DFT results

HSE06 run on calcium orthostannate (Ca2SnO4) (Pbam) finished: computed least direct gap = 4.57 eV; vs observed: band gap = 5.05 eV
Meep, on r2SCAN+rVV10 with the gap of HSE06 run on Cd3BeTe4 (P-43m) finished: efficiency of a flat lens's zone at 633 nm = 77.8 %
r2SCAN+rVV10 run on ordered Hg0.2Zn0.8S (R3m), (11-20) surface finished: surface energy = 0.6 J/m2
r2SCAN run on Zr5Cd3 (P4/mmm), (1 0 4) surface finished: work function = 4.2 eV